First-principles data

amorphous InGaZnO<sub>4</sub> with a low mass density of 4.75 g cm⁻³, O atom (bonded to 3 In and 1 Ga; to 2 In and 1 Ga without the defect; 2.78 Å from the defect) at interstitial H (charge -1; as H on metal; nearest metals Ga at 1.6 Å, In at 2.6 Å, Zn at 2.7 Å, In at 3.4 Å and Ga at 3.6 Å) | LAK on r2SCAN geometries (remark: such values missed their lab check; a learned potential made the glass; usually not the lowest form at this charge) | quadrupole coupling C_Q of ¹⁷O -2.02 MHz
In-Ga-Zn oxide (amorphous, 5:1:6 metal atomic ratio), O atom (bonded to 1 In and 3 Zn; 2.81 Å from the defect) at interstitial H (charge -1; as H on metal; nearest metals Zn at 1.7 Å, Zn at 1.7 Å, Zn at 1.8 Å, In at 2.9 Å and Zn at 3.3 Å) | HSE06 on r2SCAN geometries (remark: such values missed their lab check; a learned potential made the glass; usually not the lowest form at this charge; includes a lasting rearrangement of the glass) | quadrupole coupling C_Q of ¹⁷O -3.84 MHz
In-Ga-Zn oxide (amorphous, 3:1:1 metal atomic ratio), O atom (bonded to 2 In and 1 Ga; 3.37 Å from the defect) at an O vacancy (charge +2; the missing O was bonded to 4 In; nearest metals In at 2.4 Å, Ga at 2.4 Å, In at 2.6 Å, In at 2.7 Å and In at 2.7 Å) | HSE06 on r2SCAN geometries (remark: such values missed their lab check; a learned potential made the glass; the structure isn't a minimum in HSE06) | quadrupole coupling C_Q of ¹⁷O 3.42 MHz
amorphous In-Ga-Zn oxide (In:Ga:Zn = 1:3:6), O atom (bonded to 1 In and 3 Zn; 3.37 Å from the defect) at an O vacancy (charge 0; the missing O was bonded to 1 Ga and 3 Zn; nearest metals Ga at 1.6 Å, Zn at 1.6 Å, Zn at 1.9 Å, Zn at 2.5 Å and Zn at 3.3 Å) | r²SCAN (remark: such values missed their lab check; a learned potential made the glass) | quadrupole coupling C_Q of ¹⁷O -2.81 MHz | field-gradient asymmetry η 0.47
amorphous In-Ga oxide (In:Ga = 3:1), O atom (bonded to 3 In and 1 Ga; 3.77 Å from the defect) at interstitial H (charge -1; as a hydroxyl; nearest metals In at 2.6 Å, In at 2.8 Å, In at 2.8 Å, In at 2.9 Å and Ga at 3.0 Å) | HSE06 on r2SCAN geometries (remark: such values missed their lab check; a learned potential made the glass; the structure isn't a minimum in HSE06; it may ionize in a larger cell; metals trap two of the electrons, and in HSE06 such forms are almost never as stable as charge +1; includes a lasting rearrangement of the glass) | quadrupole coupling C_Q of ¹⁷O -2.90 MHz
non-crystalline In-Zn oxide of metal composition In:Zn = 1:3, O atom (bonded to 4 Zn; 2.81 Å from the defect) at an O vacancy (charge 0; the missing O was bonded to 1 In and 3 Zn; nearest metals Zn at 1.7 Å, In at 1.9 Å, Zn at 1.9 Å, Zn at 2.2 Å and Zn at 3.0 Å) | HSE06 on r2SCAN geometries (remark: such values missed their lab check; a learned potential made the glass; it may ionize in a larger cell) | quadrupole coupling C_Q of ¹⁷O 2.44 MHz
amorphous In-Ga-Zn oxide (In:Ga:Zn = 1:3:2), O atom (bonded to 3 Ga and 1 Zn; 2.79 Å from the defect) at an O vacancy holding two H (charge 0; as two H on metals; the missing O was bonded to 1 Ga and 3 Zn; nearest metals Ga at 1.8 Å, Zn at 2.0 Å, Zn at 2.2 Å, Zn at 2.2 Å and Ga at 3.0 Å) | r²SCAN (remark: such values missed their lab check; a learned potential made the glass) | quadrupole coupling C_Q of ¹⁷O -2.21 MHz | field-gradient asymmetry η 0.72
In-Ga-Zn oxide (amorphous, 2:1:1 metal atomic ratio), O atom (bonded to 2 In and 2 Zn at 1.86 to 2.22 Å), pristine, quenched model 4 | HSE06 on r2SCAN geometries (remark: such values missed their lab check; a learned potential made the glass) | quadrupole coupling C_Q of ¹⁷O -2.21 MHz